DFT results

crystal, symmetry, case, functional, remark, result, experiment
B2 thallium chloride, -, -, DFT-r2SCAN, -, energy of formation -1.18 eV/atom, formation enthalpy = -204.1 kJ/mol (298 K)
tetragonal Na3MoO4Cl, P4/nmm, -, B3LYP, -, computed band gap 6.23 eV, -
columbite cobalt niobate, -, -, HSE06+D3, D3 may have made this false, energy of formation -2.48 eV/atom, -
karrooite (magnesium dititanate), Cmcm, on the r2SCAN structure, B3LYP, -, computed band gap 4.73 eV, band gap = 3.6 eV (298 K)